{"compound": "solid Ru(C8H10O)(acac)2 (C8H10O has SMILES C1=CC2CC=CC(C1)O2)", "system": "crystalline molecular solid, P-1 symmetry, primitive-cell Z = 2", "method": "PBE0-D4//rev-vdW-DF2", "remark": "the same calculation in rev-vdW-DF2 missed its lab check on differences between like compounds", "static sublimation energy (no vibrations) [kJ/mol]": 124.2, "sublimation enthalpy at 298 K (estimated as the static energy minus 2RT) [kJ/mol]": 119.2, "D4 dispersion part of the static sublimation energy [kJ/mol]": 139.6}
{"compound": "solid Al(NMe3)H3", "system": "molecular crystal, space group R3m, 1 formula unit per primitive cell, hypothetical packing copied from the Ga analogue", "method": "r²SCAN-D4//rev-vdW-DF2", "remark": "the same calculation in rev-vdW-DF2 missed its lab check on differences between like compounds; the crystal has an imaginary mode", "static sublimation energy (no vibrations) [kJ/mol]": 66.0, "sublimation enthalpy at 298 K [kJ/mol]": 62.0, "D4 dispersion part of the static sublimation energy [kJ/mol]": 26.0}
{"compound": "solid Zr(hmds)(C5H5)Cl2", "system": "molecular solid, space group: P-1, formula units per primitive cell: 2, packing: hypothetical, from the Ti analog", "method": "rev-vdW-DF2", "remark": "this method missed its lab check on differences between like compounds; this functional's sublimation energies depend on the pseudopotentials", "static sublimation energy (no vibrations) [kJ/mol]": 122.6, "sublimation enthalpy at 298 K (estimated as the static energy minus 2RT) [kJ/mol]": 117.6, "energy to separate the crystal into unrelaxed molecules [kJ/mol]": 127.2, "energy change of a free molecule on relaxing from its shape in the crystal [kJ/mol]": -4.7}
{"compound": "solid Co(C15H26P)(CO) (C15H26P has SMILES CCP(CC)CC[c-]1c(C)c(C)c(C)c1C)", "system": "molecular solid, space group P212121, 4 formula units in the primitive cell", "method": "r²SCAN+rVV10//rev-vdW-DF2", "remark": "the same calculation in rev-vdW-DF2 missed its lab check on differences between like compounds", "static sublimation energy (no vibrations) [kJ/mol]": 122.8, "sublimation enthalpy at 298 K (estimated as the static energy minus 2RT) [kJ/mol]": 117.9}